Calculated properties

[r²SCAN] Ga2AsP(110)/Sr interface: specific interface energy γi = -2.55 J/m^2
[r²SCAN] NiGe(101)/Ge(111) interface with B substituted for Ge, areal density 1.79 × 10¹⁴ cm⁻² (remark: an idealized interface; this method failed its lab check): energy on the substitutional site in the interior of Ge relative to the main interface site = 0.42 eV, relative energy ΔE (Ge site, Ge atomic layer 6, main interface site = 0) = 0.34 eV, energy at the substitutional site in the third Ge atomic layer relative to the main interface site = 0.19 eV, E_rel (substitutional, Ge atomic layer 2, main interface site = 0) = 0.16 eV, relative energy when substituting for Ge in the first Ge atomic layer (main interface site = 0) = 0.00 eV, energy on the Ge site in the first atomic layer of NiGe relative to the main interface site = 0.19 eV
[r²SCAN] 4H-SiC with an a-Y0.9Ti0.1O1.55 overlayer (remark: a learned potential made the glass): gate insulator density ρ_ins = 4.895 g/cm3, insulator's high-frequency relative permittivity ε∞ = 3.899
[r²SCAN+rVV10] Pt(111)/PtSi(111) interface: interlayer distance at the interface = 1.73 angstrom
[r²SCAN+rVV10] Zr3Al3C5(0001) on SrIn2O4(100) (remark: this method failed a lab check: work of separation): work of interfacial separation = 3.32 J/m^2
[r²SCAN+rVV10] AlN(10-10) on LiO(10-10): work of interfacial separation = 1.12 J/m^2, minimum atom–atom distance between film and substrate = 1.84 angstrom, interface dipole = 2.26 eV
[r²SCAN+rVV10 with HSE06 band edges] Fm-3m TiN(100) on R-3m RbHoS2(10-14) (remark: this method failed a lab check: a barrier's change between two metals on one substrate; 4f levels left out): ΦBn = 0.52 eV, ΦBp = 2.64 eV
[r²SCAN+rVV10] InSe(0001) [P-6m2] on GeS(001): work of interfacial separation = 0.20 J/m^2, minimum atom–atom distance between film and substrate = 3.30 angstrom, interface dipole = 0.01 eV
[r²SCAN with HSE06 band edges] HfSi2 on Si(111) (remark: this method failed its lab check): ΦBn = 0.47 eV, ΦBp = 0.65 eV [experimental value: HfSi2 on Si: Schottky barrier for electrons 0.53 eV (n-type Si)]
[r²SCAN with HSE06 band edges] AlGaAs2(001)/ScNi2Ga interface (remark: this method failed its lab check): ΦBn = 0.71 eV, ΦBp = 1.03 eV
[r²SCAN+rVV10] Fm-3m SrO(100) on Fd-3m ZnCr2O4(100): work of interfacial separation = 1.40 J/m^2, minimum atom–atom distance between film and substrate = 1.86 angstrom, interface dipole = -2.33 eV
[r²SCAN+rVV10] bilayer with WTeSe on top of PtSe2: interlayer binding energy per unit area = 16.16 meV/Å^2, van der Waals gap = 3.471 angstrom, interface dipole = -0.063 eV
[r²SCAN] crystalline AlV on amorphous HfSiO4 with 2 O/nm² between them (remark: a learned potential made the glass; this method failed its lab check): effective metal work function = 4.218 eV
[r²SCAN] Ti alloyed with Sr (T = 850 K): Gibbs free energy of grain boundary segregation = -0.504 eV, segregation energy at the most favorable site = -0.625 eV, misfit volume ΔV = 15.135 Å3
[r²SCAN+rVV10] Co2MnSi(111) on Er(0001): work of interfacial separation = 4.25 J/m^2, minimum atom–atom distance between film and substrate = 2.39 angstrom, contact potential difference V_CPD = 0.83 eV
[r²SCAN with HSE06 band edges] a-ZrO2 with a crystalline Mo3AlC4 metal gate, with 4.5 interfacial O atoms per nm² (remark: a learned potential made the glass; doubtful): ΦBp = 3.925 eV
[r²SCAN+rVV10] Fd-3m PrPt2(110) on F-43m ZnS(110): minimum atom–atom distance between film and substrate = 2.44 angstrom, interface dipole = -0.83 eV
[r²SCAN] crystalline TaYN2 on amorphous ZrO2 (remark: a learned potential made the glass; this method failed its lab check): effective metal work function = 3.558 eV
[r²SCAN] 4H-SiC(000-1)/TaPt3 interface: specific interface energy γi = 1.25 J/m^2
[r²SCAN+rVV10] CuSe2(010) on BaSe(100) (remark: this method failed a lab check: work of separation): work of interfacial separation = 0.39 J/m^2
[r²SCAN+rVV10] TaN(10-11) [P-6m2] on NaErS2(10-14): minimum atom–atom distance between film and substrate = 2.48 angstrom, interface dipole = 1.19 eV
[r²SCAN+rVV10] In(101) on Sn-ended SrSnO3(010) (orthorhombic perovskite structure) (remark: this method failed a lab check: a work of adhesion's change between two substrates): work of separation (WoS) = 1.15 J/m^2, metal–substrate work of adhesion Wa (not exceeding 2σ_metal) = 1.03 J/m^2, equilibrium contact angle = 0 degrees
[r²SCAN] As impurity on the Si site at the interface between C54-phase TiSi2(311) and Si(111), areal density 1.3 × 10¹⁴ cm⁻² (remark: the contact is strongly strained; an idealized interface; this method failed its lab check): energy on the substitutional site in the interior of Si relative to the main interface site = 0.80 eV, relative energy ΔE (Si site, Si atomic layer 6, main interface site = 0) = 0.73 eV, energy at the substitutional site in the third Si atomic layer relative to the main interface site = 0.47 eV, relative energy when substituting for Si in the first Si atomic layer (main interface site = 0) = 0.11 eV, substitutional site energy on the Si site in the first atomic layer of C54-TiSi2, relative to the main interface site = 0.00 eV, impurity energy on the silicon sublattice deep inside the C54-TiSi2 layer, measured from the main interface site = 0.19 eV
[r²SCAN+rVV10] Zr3Al3C5(0001) on MgO(100): minimum atom–atom distance between film and substrate = 1.99 angstrom, interface dipole = 1.32 eV
[r²SCAN with hybrid band edges] GaN with an a-Al0.5Ti0.5O1.27N0.32 overlayer (remark: a learned potential made the glass): valence band offset (VBO, barrier for holes) = 0.341 eV
[r²SCAN with HSE06 band edges] β-Ga2O3(010)/TiC interface (remark: this method failed its lab check): ΦBn = 0.77 eV, ΦBp = 3.41 eV
[r²SCAN+rVV10] Ba2NF(10-14) on ScF3(100): work of interfacial separation = 1.88 J/m^2, minimum atom–atom distance between film and substrate = 2.04 angstrom, interface dipole = -3.51 eV
[r²SCAN+rVV10] Rh(111) on YVO4(110) (zircon structure): interlayer distance at the interface = 1.80 angstrom
[HSE] Ti_Ni substitutional defect at the interface between NiSi(100) and Si(111), areal density 1.3 × 10¹⁴ cm⁻² (remark: another sort of site lies lower; an idealized interface; the same calculation in r2SCAN failed its lab check): change in n-type Schottky barrier height (doped − undoped) = 0.01 eV
[r²SCAN+rVV10] WSi2(101) on Y2O3(110) (remark: this method failed a lab check: work of separation): work of interfacial separation = 1.33 J/m^2
[HSE06 + SOC] junction between GaP1−xSbx (x = 0.3125) and In0.5Al0.375Ga0.125P, coherently strained to (001)-oriented GaAs: CBO (second layer − the first layer) = -0.081 eV, VBO (first layer − the second layer) = 0.825 eV, theoretical energy gap of the first layer = 1.456 eV, theoretical energy gap of the second layer = 2.200 eV
[r²SCAN with HSE06 band edges] Si(001)/HfSi interface, with S segregation (remark: this method failed its lab check): ΦBn = 0.47 eV, ΦBp = 0.64 eV